When cation-ordered orthorhombic zinc titanium nitride is calculated with r²SCAN, the B/G is 2.80, the longitudinal sound velocity is 7.17 km s⁻¹, the shear wave velocity is 3.52 km s⁻¹, the average sound velocity is 3.96 km s⁻¹, the Θ<sub>D</sub> is 515 K and the κ<sub>ph</sub>,min is 1.5 W/(m K).
When Cd1 O6 Pt1 Rh2 (space group Cmmm, No. 65) is calculated with r²SCAN (remark: metallic, and in good metals electrons carry most of the heat), the B/G is 2.89, the longitudinal sound velocity is 5.93 km s⁻¹, the shear wave velocity is 2.89 km s⁻¹, the average sound velocity is 3.24 km s⁻¹, the Θ<sub>D</sub> is 428 K and the κ<sub>ph</sub>,min is 1.3 W/(m K).
When Au4 Ba3 Ga4 (space group Immm, No. 71) is calculated with r²SCAN (remark: metallic, and in good metals electrons carry most of the heat), the B/G is 3.26, the longitudinal sound velocity is 3.00 km s⁻¹, the shear wave velocity is 1.40 km s⁻¹, the average sound velocity is 1.57 km s⁻¹, the Θ<sub>D</sub> is 158 K and the κ<sub>ph</sub>,min is 0.37 W/(m K).
We ran r²SCAN on C4 Hg1 N4 S4 Zn1 (space group I-4, No. 82) and found that its B/G is 2.00, its longitudinal sound velocity is 2.24 km s⁻¹, its shear wave velocity is 1.23 km s⁻¹, its average sound velocity is 1.37 km s⁻¹, its Θ<sub>D</sub> is 149 K and its κ<sub>ph</sub>,min is 0.35 W/(m K).
When Ce1 Mn1 Rb1 Se3 (space group Cmcm, No. 63) is calculated with r2SCAN+rVV10, the B/G is 2.27, the longitudinal sound velocity is 2.89 km s⁻¹, the shear wave velocity is 1.52 km s⁻¹, the average sound velocity is 1.70 km s⁻¹, the Θ<sub>D</sub> is 162 K and the κ<sub>ph</sub>,min is 0.34 W/(m K).
When Sr3Pd2Si4 (space group C2/m) is calculated with r²SCAN (remark: metallic, and in good metals electrons carry most of the heat), the B/G is 1.79, the longitudinal sound velocity is 5.15 km s⁻¹, the shear wave velocity is 2.92 km s⁻¹, the average sound velocity is 3.24 km s⁻¹, the Θ<sub>D</sub> is 338 K and the κ<sub>ph</sub>,min is 0.75 W/(m K).
We ran r²SCAN on hexagonal zinc selenide and found that its B/G is 2.20, its longitudinal sound velocity is 4.45 km s⁻¹, its shear wave velocity is 2.37 km s⁻¹, its average sound velocity is 2.64 km s⁻¹, its Θ<sub>D</sub> is 278 K and its κ<sub>ph</sub>,min is 0.64 W/(m K). Measurements on ZnSe (F-43m) find a longitudinal speed of sound of 4.27 km/s (298 K), a transverse speed of sound of 2.46 km/s and a Debye temperature of 276 K.
When Al1 Cr1 Ni6 (space group P4/mmm, No. 123) is calculated with r²SCAN (remark: metallic, and in good metals electrons carry most of the heat), the B/G is 2.05, the longitudinal sound velocity is 6.33 km s⁻¹, the shear wave velocity is 3.44 km s⁻¹, the average sound velocity is 3.84 km s⁻¹, the Θ<sub>D</sub> is 515 K and the κ<sub>ph</sub>,min is 1.5 W/(m K).
We ran r²SCAN on Ca2 Ga4 In1 Zn3 (space group P-4m2, No. 115) (remark: metallic, and in good metals electrons carry most of the heat) and found that its B/G is 1.67, its longitudinal sound velocity is 4.50 km s⁻¹, its shear wave velocity is 2.60 km s⁻¹, its average sound velocity is 2.88 km s⁻¹, its Θ<sub>D</sub> is 317 K and its κ<sub>ph</sub>,min is 0.74 W/(m K).
When Ag2CO3 (space group P21/m) is calculated with r²SCAN, the B/G is 3.88, the longitudinal sound velocity is 3.78 km s⁻¹, the shear wave velocity is 1.66 km s⁻¹, the average sound velocity is 1.87 km s⁻¹, the Θ<sub>D</sub> is 240 K and the κ<sub>ph</sub>,min is 0.73 W/(m K).
We ran r²SCAN on Si2 Sr1 Zn2 (space group I4/mmm, No. 139) (remark: metallic, and in good metals electrons carry most of the heat) and found that its B/G is 1.50, its longitudinal sound velocity is 5.32 km s⁻¹, its shear wave velocity is 3.16 km s⁻¹, its average sound velocity is 3.50 km s⁻¹, its Θ<sub>D</sub> is 391 K and its κ<sub>ph</sub>,min is 0.91 W/(m K).
When Bi1 Ca2 O6 Sn1 (space group R3, No. 146) is calculated with r²SCAN (remark: metallic, and in good metals electrons carry most of the heat), the B/G is 2.22, the longitudinal sound velocity is 5.93 km s⁻¹, the shear wave velocity is 3.15 km s⁻¹, the average sound velocity is 3.52 km s⁻¹, the Θ<sub>D</sub> is 436 K and the κ<sub>ph</sub>,min is 1.2 W/(m K).
When BaSrNi2P2 (space group P-3m1) is calculated with r²SCAN (remark: metallic, and in good metals electrons carry most of the heat), the B/G is 1.95, the longitudinal sound velocity is 5.00 km s⁻¹, the shear wave velocity is 2.76 km s⁻¹, the average sound velocity is 3.08 km s⁻¹, the Θ<sub>D</sub> is 332 K and the κ<sub>ph</sub>,min is 0.77 W/(m K).
When Ga3 Pd1 Sc4 (space group Pmm2, No. 25) is calculated with r²SCAN (remark: metallic, and in good metals electrons carry most of the heat), the B/G is 1.96, the longitudinal sound velocity is 5.29 km s⁻¹, the shear wave velocity is 2.92 km s⁻¹, the average sound velocity is 3.25 km s⁻¹, the Θ<sub>D</sub> is 361 K and the κ<sub>ph</sub>,min is 0.86 W/(m K).
We ran r²SCAN on Ba2 Cu2 In1 O7 Y1 (space group P4/mmm, No. 123) and found that its B/G is 1.87, its longitudinal sound velocity is 5.53 km s⁻¹, its shear wave velocity is 3.09 km s⁻¹, its average sound velocity is 3.44 km s⁻¹, its Θ<sub>D</sub> is 423 K and its κ<sub>ph</sub>,min is 1.1 W/(m K).
When Sb4 Ta1 V1 (space group Cm, No. 8) is calculated with r²SCAN (remark: metallic, and in good metals electrons carry most of the heat), the B/G is 1.26, the longitudinal sound velocity is 4.53 km s⁻¹, the shear wave velocity is 2.81 km s⁻¹, the average sound velocity is 3.10 km s⁻¹, the Θ<sub>D</sub> is 330 K and the κ<sub>ph</sub>,min is 0.72 W/(m K).
When Co1 Ir1 Sn1 Ti1 (space group F-43m, No. 216) is calculated with r²SCAN, the B/G is 2.73, the longitudinal sound velocity is 5.05 km s⁻¹, the shear wave velocity is 2.51 km s⁻¹, the average sound velocity is 2.81 km s⁻¹, the Θ<sub>D</sub> is 338 K and the κ<sub>ph</sub>,min is 0.91 W/(m K).
We ran r²SCAN on Ba1 Be1 F1 O4 P1 (space group Cc, No. 9) and found that its B/G is 1.91, its longitudinal sound velocity is 5.57 km s⁻¹, its shear wave velocity is 3.10 km s⁻¹, its average sound velocity is 3.45 km s⁻¹, its Θ<sub>D</sub> is 443 K and its κ<sub>ph</sub>,min is 1.2 W/(m K).
When M′-type samarium tantalate is calculated with r²SCAN, the B/G is 2.17, the longitudinal sound velocity is 5.56 km s⁻¹, the shear wave velocity is 2.97 km s⁻¹, the average sound velocity is 3.32 km s⁻¹, the Θ<sub>D</sub> is 422 K and the κ<sub>ph</sub>,min is 1.2 W/(m K).
We ran r2SCAN+rVV10 on mercurous fluoride (space group I4/mmm, No. 139) and found that its B/G is 3.23, its longitudinal sound velocity is 2.78 km s⁻¹, its shear wave velocity is 1.30 km s⁻¹, its average sound velocity is 1.46 km s⁻¹, its Θ<sub>D</sub> is 167 K and its κ<sub>ph</sub>,min is 0.44 W/(m K).
When ScMgRhZn (space group F-43m) is calculated with r²SCAN (remark: metallic, and in good metals electrons carry most of the heat), the B/G is 2.65, the longitudinal sound velocity is 5.10 km s⁻¹, the shear wave velocity is 2.56 km s⁻¹, the average sound velocity is 2.87 km s⁻¹, the Θ<sub>D</sub> is 335 K and the κ<sub>ph</sub>,min is 0.88 W/(m K).
We ran r2SCAN+U on quadruple perovskite DyCu3Fe4O12 (space group Im-3) and found that its B/G is 2.07, its longitudinal sound velocity is 7.39 km s⁻¹, its shear wave velocity is 4.01 km s⁻¹, its average sound velocity is 4.47 km s⁻¹, its Θ<sub>D</sub> is 618 K and its κ<sub>ph</sub>,min is 1.8 W/(m K).
We ran r²SCAN on C1 Sc2 Sn1 Y1 (space group P4/mmm, No. 123) (remark: metallic, and in good metals electrons carry most of the heat) and found that its B/G is 1.26, its longitudinal sound velocity is 6.32 km s⁻¹, its shear wave velocity is 3.93 km s⁻¹, its average sound velocity is 4.33 km s⁻¹, its Θ<sub>D</sub> is 473 K and its κ<sub>ph</sub>,min is 1.1 W/(m K).
When Ca1 Gd2 O4 (space group Pnma, No. 62) is calculated with r²SCAN, the B/G is 1.74, the longitudinal sound velocity is 4.95 km s⁻¹, the shear wave velocity is 2.82 km s⁻¹, the average sound velocity is 3.14 km s⁻¹, the Θ<sub>D</sub> is 386 K and the κ<sub>ph</sub>,min is 1.0 W/(m K).